First-principles data

- (0001) rhombohedral Bi₂Te₃ surface [R-3m]: HSE06, as a correction to r2SCAN+rVV10 HSE06 ionisation potential (IP) 5.37 eV, E_vac − EC (HSE06) 4.47 eV [experimental value: Bi2Te3 (R-3m): ionisation energy 5.3 eV (photoemission threshold), electron affinity 5.2 eV]
- Hf3AuN [Cmcm]: r²SCAN bulk modulus B 184 GPa
- MnPd₂Al₄ [R-3m]: r²SCAN V/N 15.4 Å³ per atom
- half-Heusler NbRuSb: r2SCAN+rVV10 V/N 19.3 Å³ per atom
- (11-20) Ba₂SrTeO₆ surface [R-3]: r²SCAN surface energy 1.13 J m⁻²
- Ca₃CdSe₄ [P-43m]: r2SCAN+rVV10 elongation of the equilibrium crystal habit 1, Wulff shape flatness 1, mean surface energy of the equilibrium morphology 0.55 J m⁻², formation energy of a 5-nanometer particle -1.500 eV atom⁻¹, ECS sphericity 0.917
- Ca₂Rh₁₂Ge₇ [P-6]: r²SCAN G-modulus 66 GPa, E-modulus 175 GPa
- Cu₂CdGeSeS₃ [Cm], interstitial Be (Beᵢ): r2SCAN, against HSE06's band edges donor level below the CBM 0.28 eV, depth of the defect's deepest level from the nearer band edge 0.28 eV
- SrGaGe [P6₃/mmc]: r2SCAN+rVV10 density 5.19 g/cc, energy above the lowest-energy combination of other phases -12 meV per atom, cohesive energy (E_coh) 3.66 eV atom⁻¹, DOS at the Fermi level 0.33 per eV per atom
- Ag₂SnTe₂Se [Cmc2₁]: r2SCAN+rVV10 density 5.97 g/cc, energy above the lowest-energy combination of other phases 58 meV per atom, cohesive energy (E_coh) 3.07 eV atom⁻¹
- Sc₁₇Ir₆MoO₃₆ [P1]: r²SCAN bulk modulus B 198 GPa
- H₅BNCl [Cmc2₁]: r2SCAN+rVV10 net magnetic moment μ 0.00 μ_B/atom
- AgAlSnSe₄ [I-4], neutral vacancy on the Se sublattice (VSe), Se-rich chemical potentials: r2SCAN+rVV10 ΔEf 2.07 eV
- K₂Cu₂SnTe₄ [Fmm2]: HSE06 theoretical electronic band gap 0.84 eV
- SrBi₂Te₄ [R-3m]: r2SCAN+rVV10 density 6.74 g/cc, energy above the lowest-energy combination of other phases 39 meV per atom, cohesive energy (E_coh) 3.17 eV atom⁻¹
- Tl₂SnCl₄F₂ [I4/mmm]: HSE06+D3 V/N 26.8 Å³ per atom